DFT results

| Crystal | Space group | Theory | Lifetime of electrons at 2 eV by G0W0 [fs] | Inelastic mean free path of electrons at 2 eV by G0W0 [nm] | Inelastic mean free path of electrons at 5 eV by G0W0 [nm] | Lifetime of holes at 2 eV by G0W0 [fs] | Inelastic mean free path of holes at 2 eV by G0W0 [nm] |
|---|---|---|---|---|---|---|---|
| TlSe | I4/mmm | G₀W₀@r²SCAN | 8.5 | 4.4 | 2.5 | 3.9 | 2.7 |